Simulation summary

Compound; Symmetry; Case; Functional; Remark; Result
Ba2CuNbO6; Fm-3m; (331) surface; DFT (r2SCAN); may be polar; surface energy 1.15 J/m^2
Ni2TiSi2O8; P21; -; r2SCAN+U; -; calculated VBM–CBM gap 2.78 eV
HfZr2Si; P42/n; (001) face; DFT (r2SCAN); -; workfunction 3.82 eV
Ni4Ga3Si; R3; (11-20) surface, no spin; DFT (r2SCAN); -; surface energy 1.62 J/m^2
Ti3O3N2; Cmcm; -; hybrid DFT (HSE06); -; net spin moment 0.00 μB per atom
CuHg2AlSe4; I-4; -; HSE06+D3; -; "calculated minimum direct energy gap 0.99 eV; calculated energy gap including spin-orbit interaction 0.90 eV; calculated density 6.92 g/cm³; formation energy with respect to competing phases 3 meV per atom"
RuAuAl2; P4/mmm; (110) face; DFT (r2SCAN); -; surface energy 1.35 J/m^2
Ta2Nb3O12; Pbcn; (100) face; DFT (r2SCAN); -; "H adsorption energy (r2SCAN) -0.20 eV; Cl adsorption energy (r2SCAN) -1.82 eV; E_ads(H) − E_ads(Cl) (r2SCAN) 1.62 eV"
Rb5Ba4Ta4O16; Cmmm; -; r2SCAN+rVV10; -; net spin moment 0.00 μB per atom
Ba4Pd2HfO8; Immm; -; hybrid DFT (HSE06); -; "calculated minimum direct energy gap 2.22 eV; calculated energy gap including spin-orbit interaction 1.75 eV; calculated density 7.27 g/cm³; formation energy with respect to competing phases 29 meV per atom"
Fe5Co6Si; Immm; (100) surface; DFT (r2SCAN); -; workfunction 4.89 eV
Ag3Hg2Zn2; I4/mmm; (101) surface; DFT (r2SCAN); -; workfunction 4.14 eV
PdTiRuO6; Cmmm; -; DFT (r2SCAN); -; net spin moment 0.00 μB per atom
HoAl3; P63/mmc; (20-21) face; DFT (r2SCAN); -; surface energy 1.33 J/m^2
BaCuInS3; Pmn21; -; r2SCAN+rVV10; -; net spin moment 0.00 μB per atom
CaB3N4H; P21/c; -; DFT (r2SCAN); -; "mean specific surface energy of the Wulff polyhedron 0.82 J/m^2; area fraction of the dominant facet family in the Wulff shape 28 %; flatness of the crystal's equilibrium form 1.47; crystal elongation from the Wulff construction 1.36; Wulff shape sphericity Ψ 0.80; formation energy E_f of 5 nm NPs -1.118 eV/atom"